First-principles data

Within r2SCAN meta-GGA, Zn(Ga)-Al(Ga) in monoclinic Ga2O3 (charge -1, on the Ga site with 6 O at 1.94 to 2.07 Å, atom: Zn with 6 O at 1.99 to 2.23 Å, part of the defect) is found to have a ground-state q_Bader(Zn) of 1.38 e. Within r2SCAN-D4/SMD//B3LYP-D4, the aqueous cleavage of the Ge-O bond of Ge(GeH3)3-OGeH3 (a cluster model of germanium's native oxide) by H2O2 (keeping its O-O bond) (3 further explicit waters, etchant at 1 mol/L, direct path with no adduct) (remark: this method missed its lab check; the change with temperature is unreliable; rough, as its top isn't a saddle) is found to have a common logarithm of the transition-state theory (TST) rate per bond per second in 1 molar etchant at 80 °C of -4.3.